* Mg4TaNbN6 (C2): GGA-PBEsol mean electron mass 0.60 m_e